Within r2SCAN, an O atom (bonded to 2 In and 1 Ga; 2.83 Å from the defect) at an O vacancy holding one H (charge +1; as H on metal; the missing O was bonded to 2 Ga and 1 Zn; nearest metals Ga at 1.7 Å, Ga at 1.9 Å, Zn at 2.3 Å, Ga at 3.6 Å and In at 3.8 Å) in low-density a-InGaZnO4 model with ρ = 4.75 g·cm⁻³ (remark: not checked against measurements; a learned potential made the glass; without the cell's charged background, about 0.2 eV higher per unit of positive charge; with the core hole its sign may differ) is found to have an initial-state O 1s core-level binding energy shift relative to the O average in the defect-free film of 0.23 eV and an initial-state O 1s core-level binding energy shift relative to the same atom in the defect-free structure of 0.37 eV.